Computed values

At the GGA-PBEsol level, orthorhombic SrLaBi (Imm2, #44) shows a near-Fermi-level density of states (DOS, window half-width ≈ 0.4 eV) of 1.070 states/eV per atom and a mixing enthalpy with respect to I4/mmm Sr2Bi and I4/mmm La2Bi of 111.1 meV per atom.
At the r²SCAN level, W shows a near-Fermi-level density of states (DOS, window half-width ≈ 0.4 eV) of 0.434 states/eV per atom.
At the revTPSS level, C14 SrMg2 (same cell size and shape as BaMg2) shows a near-Fermi-level density of states (DOS, window half-width ≈ 0.4 eV) of 0.749 states/eV per atom.
At the r²SCAN level, HfMg2B6 (R-3m) shows a near-Fermi-level density of states (DOS, window half-width ≈ 0.4 eV) of 0.203 states/eV per atom.